Computed values

According to LDA+SOC, a 2D sheet of NbMoSe4 has a DOS within ~0.2 eV of E_F of 0.617 states/eV per atom.